Computed values

Compound, Symmetry, Case, Theory, Remark, Result
Rb2PtTe2, "Immm, orthorhombic", "(100) surface plane, slab thickness = 6.0 Å", HISS+SOC, doubtful, electron work function 3.36 eV
InSbSSe2, "P3m1, trigonal", -, r²SCAN+D3(BJ), -, formation energy per atom -0.52 eV per atom
Cd2SnO4 (cadmium orthostannate), "Pbam, orthorhombic", "Hf(Cd), 1 out of 8", r2SCAN, -, a-axis length 5.579 angstrom; unit-cell parameter b 10.02 angstrom; unit-cell parameter c 3.242 angstrom; average nearest-neighbor distance at the 6-coordinate dopant site 2.166 angstrom; relative change in mean atomic volume 2.051 %
Zr2PdNi3In2, "P-4m2, tetragonal", "Ti(Zr), 1 out of 8", r2SCAN, -, "near-Fermi-level density of states (DOS, window half-width ≈ 0.4 eV) 0.675 states/eV per atom"
IrCuAl2, "Cmme, orthorhombic", "(110) surface plane, slab thickness = 4.3 Å", r2SCAN, -, "near-Fermi-level density of states (DOS, window half-width ≈ 0.2 eV) 0.547 states/eV per atom"
mitrofanovite Pt3Te4, -, "(11-20) surface plane, slab thickness = 10.0 Å", r2SCAN, -, surface energy γ 0.89 J m-2
YFePdSi2, "I-4m2, tetragonal", "(100) surface plane, slab thickness = 9.9 Å", PBEsol, -, average nearest-neighbor distance 2.456 angstrom; slab thickness between the outermost nuclei 8.255 angstrom; shortest nearest-neighbor distance 2.296 angstrom
Ta6WC7, "C2/m, monoclinic", "(100) surface plane, slab thickness = 9.8 Å", r2SCAN, -, "near-Fermi-level density of states (DOS, window half-width ≈ 0.2 eV) 0.375 states/eV per atom"